Formula  Space group  Case  Method  Mean distance from Ir to its 12 nearest neighbours [Å]
W-Ir-Pt compound W2IrPt  Pmm2  1/1 superlattice  DFT (r2SCAN)  2.776
TaIr5  C2/m  -  DFT (r2SCAN)  2.750